Computed values

Within revPBE0, MgLu2GeO6 in #146 (under biaxial strain of +2.4% in the (0001) plane) is found to have a computed band gap of 6.36 eV.